solid Fe2(C4H8Se2)(CO)6 (C4H8Se2 has SMILES CC(C[Se-])C[Se-]), crystalline molecular solid, Pnma symmetry, primitive-cell Z = 4 by r2SCAN+rVV10//rev-vdW-DF2 (remark: the same calculation in rev-vdW-DF2 missed its lab check on differences between like compounds; melting and decomposition are ignored) → log10 of the 25 °C saturation vapor pressure in Pa -2.7, log10 of the 50 °C saturation vapor pressure in Pa -1.2, log10 of the 100 °C saturation vapor pressure in Pa 1.2, log10 of the 150 °C saturation vapor pressure in Pa 3.0, sublimation temperature T_sub at a vapour pressure of 1 mmHg 397 K
Os(CO)4Cl2 in the solid state, molecular solid crystallizing in C2/c, primitive cell containing 2 formula units by rev-vdW-DF2 (remark: this method missed its lab check on differences between like compounds; melting and decomposition are ignored; this method overstates metal-organics' vapor pressures, on average over tenfold; this functional's sublimation energies depend on the pseudopotentials) → log10 of the 0 °C saturation vapor pressure in Pa -0.6, log10 of the 25 °C saturation vapor pressure in Pa 0.8, log10 of the 50 °C saturation vapor pressure in Pa 1.9, log10 of the 100 °C saturation vapor pressure in Pa 3.8, sublimation temperature T_sub at a vapour pressure of 1 mmHg 328 K
solid Re(C5H4NO)(CO)4 (C5H4NO has SMILES [O-]C=C1C=CC=N1), molecular solid crystallizing in P21/c, primitive cell containing 4 formula units by r2SCAN-D4//rev-vdW-DF2 (remark: the same calculation in rev-vdW-DF2 missed its lab check on differences between like compounds; melting and decomposition are ignored; this method overstates metal-organics' vapor pressures, on average over tenfold; a free molecule wasn't fully relaxed) → log10 of the 0 °C saturation vapor pressure in Pa -0.4, log10 of the 25 °C saturation vapor pressure in Pa 1.0, log10 of the 50 °C saturation vapor pressure in Pa 2.2, log10 of the 100 °C saturation vapor pressure in Pa 4.0, sublimation temperature T_sub at a vapour pressure of 1 mmHg 323 K
solid Pt(C10H5F7NO)2 (C10H5F7NO has SMILES [O-]C(=Cc1ccccn1)C(F)(F)C(F)(F)C(F)(F)F), molecular crystal, space group P21/c, 2 formula units per primitive cell, hypothetical packing copied from the Pd analogue by r2SCAN+rVV10//rev-vdW-DF2 (remark: the same calculation in rev-vdW-DF2 missed its lab check on differences between like compounds; melting and decomposition are ignored; a very soft mode may overstate the entropy and pressure) → log10 of the 25 °C saturation vapor pressure in Pa -13.2, log10 of the 175 °C saturation vapor pressure in Pa -2.6, log10 of the 225 °C saturation vapor pressure in Pa -0.6, log10 of the 275 °C saturation vapor pressure in Pa 1.1, sublimation temperature T_sub at a vapour pressure of 1 mmHg 582 K
solid Pb(C4H10NS)2 (C4H10NS has SMILES CN(C)CC[S-]), molecular crystal, space group P212121, 4 formula units per primitive cell by r2SCAN-D4//rev-vdW-DF2 (remark: the same calculation in rev-vdW-DF2 missed its lab check on differences between like compounds; melting and decomposition are ignored; this method overstates metal-organics' vapor pressures, on average over tenfold) → log10 of the 25 °C saturation vapor pressure in Pa -3.8, log10 of the 125 °C saturation vapor pressure in Pa 1.3, log10 of the 175 °C saturation vapor pressure in Pa 2.9, log10 of the 225 °C saturation vapor pressure in Pa 4.3, sublimation temperature T_sub at a vapour pressure of 1 mmHg 422 K